1. Au₆CuPdIn₂ (P3m1, #156), SL with (m, n) = (1, 1): HSE12s calculated energy gap 0.00 eV
2. Y6AsPTe4 (P2/m), 1 + 1 superlattice: DFT-PBEsol volume 26.3 Å³/atom